Relaxed structures from a DFT study of a neutral N atom on Ge's site in Cl-covered Ge(001)-2×1

They can include metastable forms and reference structures, such as a clean host or a free molecule. Learned potentials proposed many of the starting structures, and made any amorphous part.

A slab (Cl8Ge111H16N), relaxed in r2SCAN+rVV10 with the first 32 atoms held:
136
Lattice="11.3144 0 0 0 11.3144 0 0 0 35" pbc="T T F"
H 3.415 0.586 6
H 9.072 0.586 6
H 5.071 2.242 6
H 10.728 2.242 6
H 0.586 3.415 6
H 6.244 3.415 6
H 2.242 5.071 6
H 7.899 5.071 6
H 3.415 6.244 6
H 9.072 6.244 6
H 5.071 7.899 6
H 10.728 7.899 6
H 0.586 9.072 6
H 6.244 9.072 6
H 2.242 10.728 6
H 7.899 10.728 6
Ge 4.243 1.414 7
Ge 9.9 1.414 7
Ge 1.414 4.243 7
Ge 7.072 4.243 7
Ge 4.243 7.072 7
Ge 9.9 7.072 7
Ge 1.414 9.9 7
Ge 7.072 9.9 7
Ge 0 0 8.414
Ge 5.657 0 8.414
Ge 2.829 2.829 8.414
Ge 8.486 2.829 8.414
Ge 0 5.657 8.414
Ge 5.657 5.657 8.414
Ge 2.829 8.486 8.414
Ge 8.486 8.486 8.414
Ge 1.414 1.414 9.819
Ge 7.071 1.414 9.824
Ge 4.243 4.243 9.824
Ge 9.901 4.242 9.818
Ge 1.414 7.071 9.824
Ge 7.072 7.072 9.818
Ge 4.243 9.901 9.818
Ge 9.9 9.9 9.824
Ge 2.828 0 11.227
Ge 8.485 0 11.238
Ge 0 2.828 11.227
Ge 5.656 2.829 11.238
Ge 2.829 5.656 11.238
Ge 8.486 5.657 11.225
Ge 0 8.485 11.238
Ge 5.657 8.486 11.225
Ge 4.238 1.41 12.645
Ge 9.904 1.418 12.645
Ge 1.41 4.237 12.645
Ge 7.076 4.248 12.643
Ge 4.248 7.076 12.643
Ge 9.895 7.066 12.644
Ge 1.418 9.903 12.645
Ge 7.066 9.895 12.644
Ge 0.007 0.006 14.057
Ge 2.82 2.82 14.059
Ge 8.491 2.837 14.056
Ge 11.306 5.649 14.058
Ge 5.668 5.667 14.055
Ge 2.837 8.491 14.056
Ge 8.476 8.476 14.056
Ge 5.649 11.306 14.058
Ge 7.07 1.416 15.447
Ge 4.245 4.245 15.445
Ge 1.416 7.069 15.447
Ge 9.898 9.897 15.446
Ge 1.412 1.412 15.494
Ge 9.899 4.241 15.492
Ge 7.072 7.072 15.499
Ge 4.241 9.898 15.492
Ge 8.484 0 16.848
Ge 0.001 8.484 16.848
Ge 5.653 2.828 16.853
Ge 11.31 2.827 16.916
Ge 2.828 5.653 16.853
Ge 8.49 5.655 16.92
Ge 5.655 8.49 16.92
Ge 2.827 11.309 16.916
Ge 4.259 1.437 18.297
Ge 9.876 1.384 18.299
Ge 7.051 4.211 18.3
Ge 1.437 4.259 18.298
Ge 4.212 7.051 18.3
Ge 9.939 7.089 18.3
Ge 1.384 9.876 18.299
Ge 7.089 9.939 18.299
Ge 5.686 0.052 19.724
Ge 2.841 2.84 19.715
Ge 8.448 2.777 19.718
Ge 5.62 5.62 19.7
Ge 0.052 5.685 19.724
Ge 2.777 8.448 19.718
Ge 8.537 8.536 19.684
Ge 11.286 11.285 19.722
Ge 9.918 4.212 21.014
Ge 7.087 7.087 20.971
Ge 4.213 9.918 21.014
Ge 1.405 1.404 21.07
Ge 4.228 4.228 21.197
Ge 9.903 9.903 21.223
Ge 7.069 1.423 21.267
Ge 1.423 7.068 21.267
Ge 8.503 5.667 22.334
Ge 5.667 8.503 22.333
Ge 11.299 2.821 22.452
Ge 2.821 11.298 22.452
Ge 5.628 2.864 22.697
Ge 2.864 5.627 22.697
Ge 11.297 8.493 22.697
Ge 8.493 11.297 22.697
Ge 7.062 4.5 23.921
Ge 4.5 7.062 23.921
Ge 4.172 1.348 24
Ge 9.916 1.508 24.023
Ge 1.348 4.172 24.001
Ge 9.788 6.971 23.958
Ge 6.971 9.787 23.957
Ge 1.509 9.915 24.023
N 6.169 6.168 24.792
Ge 7.704 7.704 25.082
Ge 8.911 3.45 25.237
Ge 10.774 5.141 25.233
Ge 3.45 8.91 25.237
Ge 5.141 10.774 25.232
Ge 0.515 0.514 25.27
Ge 2.299 2.298 25.266
Cl 5.543 5.543 26.354
Cl 11.294 5.743 27.234
Cl 7.857 7.857 27.215
Cl 5.745 11.295 27.232
Cl 0.021 0.02 27.309
Cl 2.839 2.838 27.283
Cl 8.416 2.922 27.264
Cl 2.921 8.416 27.263

A slab (Cl8Ge111H16N, net moment 1 μB), relaxed in r2SCAN+rVV10 with the first 32 atoms held:
136
Lattice="11.3144 0 0 0 11.3144 0 0 0 35" pbc="T T F"
H 3.415 0.586 6
H 9.072 0.586 6
H 5.071 2.242 6
H 10.728 2.242 6
H 0.586 3.415 6
H 6.244 3.415 6
H 2.242 5.071 6
H 7.899 5.071 6
H 3.415 6.244 6
H 9.072 6.244 6
H 5.071 7.899 6
H 10.728 7.899 6
H 0.586 9.072 6
H 6.244 9.072 6
H 2.242 10.728 6
H 7.899 10.728 6
Ge 4.243 1.414 7
Ge 9.9 1.414 7
Ge 1.414 4.243 7
Ge 7.072 4.243 7
Ge 4.243 7.072 7
Ge 9.9 7.072 7
Ge 1.414 9.9 7
Ge 7.072 9.9 7
Ge 0 0 8.414
Ge 5.657 0 8.414
Ge 2.829 2.829 8.414
Ge 8.486 2.829 8.414
Ge 0 5.657 8.414
Ge 5.657 5.657 8.414
Ge 2.829 8.486 8.414
Ge 8.486 8.486 8.414
Ge 1.415 1.414 9.819
Ge 7.071 1.414 9.823
Ge 4.243 4.242 9.823
Ge 9.899 4.244 9.819
Ge 1.414 7.072 9.823
Ge 7.072 7.07 9.819
Ge 4.243 9.901 9.819
Ge 9.9 9.9 9.823
Ge 2.828 0 11.229
Ge 8.486 0 11.235
Ge 0 2.829 11.225
Ge 5.656 2.827 11.237
Ge 2.829 5.657 11.235
Ge 8.484 5.656 11.232
Ge 0.001 8.487 11.236
Ge 5.658 8.486 11.225
Ge 4.239 1.41 12.647
Ge 9.904 1.42 12.64
Ge 1.41 4.239 12.642
Ge 7.071 4.243 12.649
Ge 4.248 7.075 12.64
Ge 9.898 7.069 12.645
Ge 1.418 9.904 12.647
Ge 7.068 9.896 12.642
Ge 0.003 0.009 14.055
Ge 2.821 2.825 14.057
Ge 8.492 2.829 14.059
Ge 5.657 5.664 14.059
Ge 11.31 5.652 14.056
Ge 2.837 8.489 14.055
Ge 8.481 8.482 14.056
Ge 5.653 11.307 14.057
Ge 1.409 1.419 15.486
Ge 7.076 1.406 15.457
Ge 4.234 4.247 15.457
Ge 9.898 4.246 15.483
Ge 1.419 7.069 15.453
Ge 7.075 7.069 15.483
Ge 4.248 9.895 15.486
Ge 9.898 9.905 15.453
Ge 5.665 2.836 16.846
Ge 0.004 8.49 16.847
Ge 2.829 0 16.893
Ge 11.308 2.835 16.908
Ge 2.819 5.656 16.876
Ge 8.487 5.659 16.908
Ge 5.664 8.479 16.908
Ge 8.485 11.305 16.876
Ge 4.266 1.438 18.267
Ge 9.875 1.41 18.301
Ge 7.055 4.227 18.296
Ge 1.41 4.267 18.318
Ge 4.239 7.046 18.301
Ge 9.926 7.097 18.288
Ge 1.398 9.883 18.285
Ge 7.095 9.896 18.318
Ge 5.678 0.038 19.686
Ge 2.867 2.85 19.686
Ge 8.44 2.803 19.725
Ge 5.632 5.612 19.725
Ge 11.309 5.7 19.738
Ge 2.81 8.461 19.692
Ge 8.528 8.48 19.738
Ge 11.29 11.296 19.691
Ge 1.435 1.411 21.014
Ge 4.24 9.921 21.014
Ge 9.86 4.25 21.085
Ge 7.079 7.032 21.085
Ge 7.024 1.436 21.207
Ge 4.265 4.195 21.207
Ge 1.437 7.08 21.193
Ge 9.909 9.922 21.193
Ge 2.845 0.017 22.413
Ge 0.042 2.85 22.377
Ge 5.679 8.527 22.377
Ge 8.474 0.03 22.611
Ge 2.859 5.645 22.611
Ge 8.515 5.686 22.575
Ge 0.07 8.555 22.61
Ge 5.723 2.893 22.728
Ge 9.876 1.609 23.872
Ge 1.387 4.19 23.949
Ge 4.438 7.047 23.872
Ge 7.019 9.873 23.949
Ge 4.198 1.369 23.967
N 7.551 4.722 23.984
Ge 9.961 7.132 23.966
Ge 1.509 9.994 23.974
Ge 8.882 3.674 24.926
Ge 6.503 6.053 24.926
Ge 0.441 0.596 25.187
Ge 2.3 2.303 25.213
Ge 10.852 5.222 25.175
Ge 8.051 8.023 25.175
Ge 3.425 8.926 25.187
Ge 5.132 10.786 25.213
Cl 8.136 2.952 26.805
Cl 5.782 5.307 26.806
Cl 11.224 0.047 27.2
Cl 2.781 2.808 27.248
Cl 2.877 8.396 27.2
Cl 5.637 11.266 27.248
Cl 11.27 5.58 27.252
Cl 8.407 8.441 27.253

A slab (Cl8Ge111H16N, net moment 1 μB), relaxed in r2SCAN+rVV10 with the first 32 atoms held:
136
Lattice="11.3144 0 0 0 11.3144 0 0 0 35" pbc="T T F"
H 3.415 0.586 6
H 9.072 0.586 6
H 5.071 2.242 6
H 10.728 2.242 6
H 0.586 3.415 6
H 6.244 3.415 6
H 2.242 5.071 6
H 7.899 5.071 6
H 3.415 6.244 6
H 9.072 6.244 6
H 5.071 7.899 6
H 10.728 7.899 6
H 0.586 9.072 6
H 6.244 9.072 6
H 2.242 10.728 6
H 7.899 10.728 6
Ge 4.243 1.414 7
Ge 9.9 1.414 7
Ge 1.414 4.243 7
Ge 7.072 4.243 7
Ge 4.243 7.072 7
Ge 9.9 7.072 7
Ge 1.414 9.9 7
Ge 7.072 9.9 7
Ge 0 0 8.414
Ge 5.657 0 8.414
Ge 2.829 2.829 8.414
Ge 8.486 2.829 8.414
Ge 0 5.657 8.414
Ge 5.657 5.657 8.414
Ge 2.829 8.486 8.414
Ge 8.486 8.486 8.414
Ge 1.414 1.414 9.817
Ge 7.07 1.416 9.826
Ge 4.245 4.241 9.826
Ge 9.9 4.243 9.817
Ge 1.414 7.072 9.825
Ge 7.072 7.071 9.817
Ge 4.243 9.9 9.817
Ge 9.9 9.9 9.825
Ge 2.828 -0.001 11.225
Ge 8.485 0.001 11.236
Ge 0 2.829 11.222
Ge 5.657 2.829 11.248
Ge 2.829 5.656 11.236
Ge 8.487 5.658 11.225
Ge 0 8.486 11.241
Ge 5.657 8.486 11.222
Ge 9.906 1.421 12.64
Ge 1.409 4.236 12.64
Ge 4.249 7.077 12.64
Ge 9.894 7.065 12.647
Ge 1.42 9.906 12.647
Ge 7.065 9.894 12.64
Ge 4.233 1.404 12.65
Ge 7.082 4.254 12.651
Ge 0.005 0.012 14.055
Ge 2.812 2.82 14.059
Ge 8.502 2.838 14.059
Ge 11.309 5.645 14.055
Ge 5.666 5.674 14.059
Ge 2.841 8.491 14.055
Ge 8.474 8.48 14.055
Ge 5.648 11.298 14.059
Ge 7.07 1.416 15.436
Ge 4.244 4.242 15.436
Ge 1.418 7.067 15.44
Ge 9.896 9.904 15.44
Ge 1.401 1.417 15.502
Ge 9.914 4.24 15.502
Ge 7.068 7.086 15.502
Ge 4.246 9.886 15.502
Ge 8.48 0.006 16.842
Ge 5.657 2.828 16.837
Ge 2.835 5.651 16.842
Ge 0 8.486 16.83
Ge 8.488 5.659 16.902
Ge 2.826 11.312 16.902
Ge 0.001 2.828 16.956
Ge 5.657 8.487 16.956
Ge 4.265 1.437 18.275
Ge 9.838 1.388 18.319
Ge 7.048 4.22 18.276
Ge 1.478 4.269 18.32
Ge 4.216 7.009 18.32
Ge 9.927 7.098 18.274
Ge 1.387 9.872 18.275
Ge 7.098 9.964 18.32
Ge 5.68 0.091 19.742
Ge 8.396 2.805 19.74
Ge 2.92 2.852 19.742
Ge 5.633 5.568 19.74
Ge 0.039 5.696 19.684
Ge 2.789 8.447 19.686
Ge 8.524 8.525 19.684
Ge 11.275 11.275 19.686
Ge 1.413 1.411 20.982
Ge 9.903 4.245 20.98
Ge 7.073 7.074 20.98
Ge 4.24 9.899 20.982
Ge 1.433 7.051 21.19
Ge 9.88 9.919 21.189
Ge 6.904 1.584 21.347
Ge 4.412 4.076 21.348
Ge 2.874 0.046 22.346
Ge 8.439 5.611 22.34
Ge -0.001 2.827 22.355
Ge 5.655 8.485 22.355
N 5.662 2.834 22.522
Ge 8.448 0.033 22.649
Ge 2.862 5.619 22.65
Ge 11.313 8.485 22.65
Ge 4.362 1.534 23.695
Ge 6.949 4.121 23.681
Ge 10.001 1.46 23.919
Ge 1.31 4.192 23.922
Ge 9.795 6.967 23.909
Ge 4.289 7.173 23.919
Ge 7.02 9.796 23.922
Ge 1.516 10.002 23.91
Ge 2.438 2.366 25.068
Ge 8.868 3.284 25.059
Ge 6.113 6.04 25.059
Ge 5.195 10.925 25.067
Ge 0.625 0.582 25.155
Ge 10.681 5.069 25.152
Ge 7.898 7.853 25.152
Ge 3.41 9.111 25.155
Cl 5.694 0.142 27.091
Cl 8.327 2.785 27.08
Cl 2.97 2.864 27.092
Cl 5.614 5.5 27.08
Cl 0.141 0.121 27.199
Cl 11.157 5.525 27.2
Cl 8.354 8.329 27.2
Cl 2.948 8.628 27.199

A slab (Cl8Ge111H16N, net moment 1 μB), relaxed in r2SCAN+rVV10 with the first 32 atoms held:
136
Lattice="11.3144 0 0 0 11.3144 0 0 0 35" pbc="T T F"
H 3.415 0.586 6
H 9.072 0.586 6
H 5.071 2.242 6
H 10.728 2.242 6
H 0.586 3.415 6
H 6.244 3.415 6
H 2.242 5.071 6
H 7.899 5.071 6
H 3.415 6.244 6
H 9.072 6.244 6
H 5.071 7.899 6
H 10.728 7.899 6
H 0.586 9.072 6
H 6.244 9.072 6
H 2.242 10.728 6
H 7.899 10.728 6
Ge 4.243 1.414 7
Ge 9.9 1.414 7
Ge 1.414 4.243 7
Ge 7.072 4.243 7
Ge 4.243 7.072 7
Ge 9.9 7.072 7
Ge 1.414 9.9 7
Ge 7.072 9.9 7
Ge 0 0 8.414
Ge 5.657 0 8.414
Ge 2.829 2.829 8.414
Ge 8.486 2.829 8.414
Ge 0 5.657 8.414
Ge 5.657 5.657 8.414
Ge 2.829 8.486 8.414
Ge 8.486 8.486 8.414
Ge 1.414 1.414 9.817
Ge 7.069 1.416 9.826
Ge 4.245 4.24 9.826
Ge 9.899 4.244 9.817
Ge 1.415 7.072 9.825
Ge 7.073 7.071 9.817
Ge 4.243 9.9 9.817
Ge 9.901 9.9 9.825
Ge 8.485 0.003 11.235
Ge 0 2.83 11.222
Ge 5.653 2.825 11.249
Ge 2.832 5.657 11.235
Ge 8.486 5.658 11.228
Ge 0 8.486 11.241
Ge 5.658 8.485 11.222
Ge 2.827 11.312 11.223
Ge 9.904 1.423 12.641
Ge 1.411 4.238 12.637
Ge 7.078 4.25 12.648
Ge 4.252 7.076 12.641
Ge 9.896 7.067 12.649
Ge 1.421 9.907 12.647
Ge 7.066 9.897 12.637
Ge 4.228 1.399 12.654
Ge 0.003 0.012 14.053
Ge 2.807 2.818 14.06
Ge 8.496 2.838 14.06
Ge 0.002 5.648 14.054
Ge 5.666 5.668 14.06
Ge 2.841 8.489 14.053
Ge 8.477 8.487 14.054
Ge 5.647 11.293 14.06
Ge 7.065 1.412 15.437
Ge 4.24 4.236 15.437
Ge 1.423 7.07 15.445
Ge 9.899 9.909 15.445
Ge 1.39 1.421 15.504
Ge 9.911 4.248 15.492
Ge 7.076 7.082 15.492
Ge 4.249 9.875 15.504
Ge 8.471 0.002 16.846
Ge 5.659 2.83 16.838
Ge 2.831 5.642 16.846
Ge 0.007 8.493 16.836
Ge 2.828 0 16.888
Ge 8.512 5.683 16.901
Ge 11.286 2.83 16.952
Ge 5.659 8.457 16.952
Ge 7.068 4.239 18.248
Ge 4.261 1.433 18.269
Ge 9.802 1.404 18.333
Ge 1.439 4.277 18.308
Ge 4.232 6.974 18.333
Ge 9.947 7.118 18.302
Ge 1.397 9.883 18.271
Ge 7.105 9.925 18.308
Ge 5.682 0.046 19.696
Ge 2.875 2.853 19.696
Ge 0.041 5.704 19.724
Ge 2.803 8.432 19.662
Ge 8.532 8.527 19.724
Ge 11.26 11.288 19.662
Ge 8.369 2.849 19.761
Ge 5.678 5.541 19.761
Ge 1.382 1.425 20.959
Ge 9.877 4.28 21.036
Ge 7.109 7.048 21.036
Ge 4.254 9.868 20.959
Ge 1.488 7.06 21.206
Ge 9.889 9.974 21.206
Ge 6.816 1.584 21.288
Ge 4.413 3.987 21.288
N 5.416 2.588 22.244
Ge 2.829 0 22.265
Ge 0.025 2.883 22.366
Ge 5.711 8.511 22.366
Ge 8.491 5.663 22.481
Ge 0.046 8.532 22.649
Ge 8.481 0.172 22.654
Ge 3.001 5.652 22.654
Ge 4.336 1.508 23.475
Ge 1.396 4.273 23.863
Ge 7.102 9.881 23.863
Ge 1.546 10.032 23.912
Ge 10.046 1.581 23.995
Ge 9.89 7.061 23.96
Ge 4.409 7.218 23.995
Ge 7.156 4.327 24.092
Ge 2.539 2.439 24.943
Ge 5.268 11.025 24.943
Ge 0.72 0.657 25.131
Ge 3.486 9.206 25.131
Ge 10.904 5.223 25.213
Ge 8.052 8.076 25.213
Ge 9.114 3.447 25.295
Ge 6.275 6.285 25.295
Cl 5.824 0.402 26.905
Cl 3.23 2.995 26.905
Cl 0.353 0.271 27.215
Cl 0.255 5.815 27.171
Cl 8.644 8.74 27.171
Cl 3.1 8.839 27.215
Cl 8.739 2.926 27.346
Cl 5.754 5.91 27.346

A slab (Cl8Ge111H16N, net moment 1 μB), relaxed in r2SCAN+rVV10 with the first 32 atoms held:
136
Lattice="11.3144 0 0 0 11.3144 0 0 0 35" pbc="T T F"
H 3.415 0.586 6
H 9.072 0.586 6
H 5.071 2.242 6
H 10.728 2.242 6
H 0.586 3.415 6
H 6.244 3.415 6
H 2.242 5.071 6
H 7.899 5.071 6
H 3.415 6.244 6
H 9.072 6.244 6
H 5.071 7.899 6
H 10.728 7.899 6
H 0.586 9.072 6
H 6.244 9.072 6
H 2.242 10.728 6
H 7.899 10.728 6
Ge 4.243 1.414 7
Ge 9.9 1.414 7
Ge 1.414 4.243 7
Ge 7.072 4.243 7
Ge 4.243 7.072 7
Ge 9.9 7.072 7
Ge 1.414 9.9 7
Ge 7.072 9.9 7
Ge 0 0 8.414
Ge 5.657 0 8.414
Ge 2.829 2.829 8.414
Ge 8.486 2.829 8.414
Ge 0 5.657 8.414
Ge 5.657 5.657 8.414
Ge 2.829 8.486 8.414
Ge 8.486 8.486 8.414
Ge 1.415 1.414 9.819
Ge 7.071 1.414 9.822
Ge 4.243 4.243 9.822
Ge 9.898 4.245 9.821
Ge 1.414 7.072 9.822
Ge 7.074 7.069 9.821
Ge 4.242 9.901 9.819
Ge 9.9 9.9 9.822
Ge 2.829 0 11.232
Ge 8.486 0 11.233
Ge 5.656 2.828 11.235
Ge 11.313 2.83 11.224
Ge 2.829 5.657 11.233
Ge 8.486 5.657 11.24
Ge 0.001 8.487 11.235
Ge 5.658 8.485 11.224
Ge 4.24 1.412 12.648
Ge 9.903 1.419 12.639
Ge 1.41 4.24 12.639
Ge 4.247 7.075 12.639
Ge 1.417 9.903 12.648
Ge 7.068 9.896 12.639
Ge 7.068 4.24 12.652
Ge 9.903 7.075 12.652
Ge 0.001 0.009 14.055
Ge 2.819 2.828 14.054
Ge 8.489 2.823 14.06
Ge 0.006 5.654 14.06
Ge 5.651 5.661 14.06
Ge 2.838 8.487 14.055
Ge 8.482 8.492 14.06
Ge 5.656 11.305 14.054
Ge 1.41 1.419 15.48
Ge 7.077 1.394 15.464
Ge 4.223 4.248 15.464
Ge 9.898 4.245 15.474
Ge 1.434 7.066 15.464
Ge 7.073 7.069 15.474
Ge 4.247 9.896 15.48
Ge 9.894 9.92 15.464
Ge 5.652 2.824 16.836
Ge 0.004 8.49 16.836
Ge 2.829 0 16.888
Ge 8.486 0 16.911
Ge 11.306 2.837 16.897
Ge 2.829 5.657 16.911
Ge 8.486 5.657 16.893
Ge 5.665 8.478 16.897
Ge 4.26 1.432 18.271
Ge 9.881 1.448 18.327
Ge 7.047 4.218 18.267
Ge 1.38 4.262 18.327
Ge 4.277 7.053 18.327
Ge 9.924 7.096 18.267
Ge 1.397 9.883 18.271
Ge 7.091 9.866 18.327
Ge 5.678 0.016 19.679
Ge 2.844 2.849 19.679
Ge 8.44 2.873 19.748
Ge 5.701 5.612 19.748
Ge 11.27 5.702 19.748
Ge 8.531 8.442 19.749
Ge 2.813 8.465 19.679
Ge 11.294 11.299 19.679
Ge 1.404 1.425 21.013
Ge 4.253 9.89 21.013
Ge 7.061 1.406 21.155
Ge 4.234 4.233 21.155
Ge 9.722 4.42 21.184
Ge 7.248 6.894 21.184
Ge 1.423 7.082 21.154
Ge 9.91 9.909 21.154
N 8.485 5.657 22.319
Ge 2.828 0 22.416
Ge 11.264 2.878 22.357
Ge 5.707 8.436 22.356
Ge 8.486 0 22.592
Ge 5.694 2.866 22.574
Ge 2.828 5.657 22.592
Ge 11.277 8.449 22.573
Ge 7.314 4.485 23.588
Ge 9.657 6.828 23.587
Ge 9.972 1.462 23.889
Ge 1.367 4.17 23.888
Ge 4.29 7.144 23.889
Ge 6.998 9.853 23.888
Ge 4.212 1.384 23.952
Ge 1.444 9.93 23.954
Ge 9.009 3.385 25.008
Ge 10.759 5.134 25.006
Ge 6.213 6.181 25.008
Ge 7.962 7.931 25.006
Ge 0.517 0.527 25.178
Ge 2.302 2.311 25.178
Ge 3.356 9.003 25.179
Ge 5.14 10.788 25.178
Cl 8.237 2.905 26.957
Cl 5.733 5.41 26.957
Cl 11.246 5.912 26.951
Cl 8.741 8.418 26.951
Cl 11.285 0.079 27.211
Cl 2.75 2.859 27.21
Cl 2.907 8.456 27.211
Cl 5.688 11.236 27.21

A slab (Cl8Ge111H16N, net moment 1 μB), relaxed in r2SCAN+rVV10 with the first 32 atoms held:
136
Lattice="11.3144 0 0 0 11.3144 0 0 0 35" pbc="T T F"
H 3.415 0.586 6
H 9.072 0.586 6
H 5.071 2.242 6
H 10.728 2.242 6
H 0.586 3.415 6
H 6.244 3.415 6
H 2.242 5.071 6
H 7.899 5.071 6
H 3.415 6.244 6
H 9.072 6.244 6
H 5.071 7.899 6
H 10.728 7.899 6
H 0.586 9.072 6
H 6.244 9.072 6
H 2.242 10.728 6
H 7.899 10.728 6
Ge 4.243 1.414 7
Ge 9.9 1.414 7
Ge 1.414 4.243 7
Ge 7.072 4.243 7
Ge 4.243 7.072 7
Ge 9.9 7.072 7
Ge 1.414 9.9 7
Ge 7.072 9.9 7
Ge 0 0 8.414
Ge 5.657 0 8.414
Ge 2.829 2.829 8.414
Ge 8.486 2.829 8.414
Ge 0 5.657 8.414
Ge 5.657 5.657 8.414
Ge 2.829 8.486 8.414
Ge 8.486 8.486 8.414
Ge 1.415 1.415 9.816
Ge 7.072 1.414 9.824
Ge 4.243 4.243 9.832
Ge 9.9 4.243 9.815
Ge 1.414 7.072 9.824
Ge 7.071 7.071 9.816
Ge 4.243 9.9 9.815
Ge 9.9 9.9 9.826
Ge 2.83 0 11.222
Ge 8.485 0.001 11.24
Ge 0 2.83 11.222
Ge 5.662 2.824 11.244
Ge 2.824 5.662 11.244
Ge 8.486 5.656 11.222
Ge 0 8.485 11.24
Ge 5.656 8.485 11.222
Ge 4.239 1.4 12.647
Ge 9.908 1.423 12.641
Ge 1.4 4.239 12.647
Ge 7.085 4.247 12.647
Ge 4.247 7.086 12.647
Ge 9.892 7.063 12.642
Ge 1.422 9.908 12.641
Ge 7.063 9.892 12.641
Ge 2.822 2.822 14.047
Ge 5.663 5.664 14.047
Ge 0.011 0.011 14.05
Ge 8.509 2.839 14.065
Ge 11.29 5.647 14.066
Ge 2.839 8.51 14.065
Ge 8.474 8.475 14.051
Ge 5.647 11.29 14.065
Ge 7.075 1.41 15.431
Ge 4.243 4.243 15.435
Ge 1.41 7.076 15.431
Ge 9.9 9.9 15.43
Ge 1.42 1.42 15.484
Ge 9.9 4.243 15.534
Ge 7.066 7.066 15.485
Ge 4.243 9.9 15.534
Ge 5.661 2.825 16.827
Ge 2.824 5.661 16.827
Ge 11.311 8.489 16.831
Ge 8.488 11.312 16.831
Ge 2.829 0.043 16.94
Ge 0.043 2.829 16.94
Ge 8.442 5.657 16.94
Ge 5.657 8.443 16.94
Ge 9.883 1.391 18.269
Ge 4.281 1.5 18.329
Ge 6.985 4.205 18.329
Ge 1.5 4.281 18.329
Ge 4.205 6.985 18.33
Ge 9.917 7.095 18.27
Ge 1.39 9.883 18.269
Ge 7.095 9.917 18.27
Ge 5.691 0.03 19.671
Ge 8.456 2.794 19.671
Ge 0.03 5.691 19.671
Ge 2.794 8.456 19.671
Ge 8.489 8.489 19.672
Ge 11.311 11.311 19.672
Ge 3.037 3.037 19.841
Ge 5.448 5.448 19.842
Ge 1.476 1.476 20.975
Ge 9.9 4.243 20.987
Ge 7.01 7.01 20.976
Ge 4.243 9.9 20.987
N 4.243 4.243 21.126
Ge 7.012 1.474 21.156
Ge 1.473 7.012 21.156
Ge 9.9 9.9 21.163
Ge 2.812 -0.001 22.35
Ge 11.313 2.812 22.35
Ge 8.487 5.674 22.35
Ge 5.674 8.487 22.35
Ge 5.466 3.02 22.407
Ge 3.02 5.466 22.407
Ge 8.459 0.027 22.601
Ge 0.027 8.459 22.6
Ge 4.157 1.408 23.834
Ge 1.408 4.157 23.834
Ge 7.079 4.329 23.835
Ge 4.329 7.079 23.834
Ge 9.963 1.465 23.896
Ge 9.837 7.022 23.896
Ge 7.021 9.837 23.896
Ge 1.465 9.963 23.896
Ge 2.292 2.292 25.144
Ge 8.984 3.353 25.087
Ge 10.818 5.133 25.086
Ge 6.194 6.194 25.144
Ge 3.353 8.983 25.087
Ge 5.133 10.817 25.087
Ge 0.515 0.515 25.164
Ge 7.971 7.971 25.164
Cl 5.614 0.012 27.122
Cl 8.475 2.872 27.122
Cl 0.013 5.615 27.121
Cl 2.872 8.474 27.122
Cl 2.832 2.832 27.154
Cl 5.655 5.655 27.155
Cl 8.499 8.498 27.179
Cl 11.302 11.302 27.18
